When YGa2Al3N6 (P3m1) ((11-20) in-plane biaxial strain of +3%) is calculated with PBEsol, the harmonic mean of the directional hole effective masses is 0.493 mₑ.

When MoRu (P-6m2) ((0001) in-plane biaxial strain of -1.2%) is calculated with PBEsol, the out-of-plane strain ε⊥ for the (0001) orientation is 0.693 %.

When a sheet of Cu2WS2Se2 (-1.6% biaxial strain in its plane) is calculated with PW91 (remark: doubtful), the valence band maximum below the vacuum level is 5.44 eV.

We ran PBE on CSnO4 (P-3m1) (at a pressure of 2 GPa) and found that its theoretical band gap is 0.00 eV.

We ran r2SCAN on Si3C (P-4m2) ((001) in-plane biaxial strain of +2.4%) and found that its unit-cell edge length a is 3.510 angstrom, its unit-cell edge length c is 4.925 angstrom, its volumetric mass density is 2.635 g/cm^3, its mean nearest-neighbour distance is 2.087 angstrom, its minimum first-shell distance around Si is 2.023 angstrom and its d_max from Si to its first coordination shell is 2.280 angstrom.

We ran MACE-MPA-0 (machine-learned potential) on Sn2BiNbO6 (Amm2) (remark: without LO-TO splitting) and found that its top zone-centre optical mode is 779 cm^-1.

When CO2 (Fd-3m) is calculated with MACE-MPA-0+D3(BJ) (machine-learned potential), the bulk elastic modulus is 296 GPa. When CO2 (I, Pa-3) is measured, the bulk modulus is 6.1 GPa.

We ran PBEsol on FeSi-type RuSi (P213) (at a pressure of 6 GPa) and found that its mean atomic volume is 12.6 Å^3/atom.